DFT results

GeSi (Imm2), -1.5% biaxial strain in the (001) plane; GFN1-xTB (tight binding); ΔE vs. the undeformed cell: 4.192 meV/atom; avg. in-plane stress (+ = tension): -1.855 GPa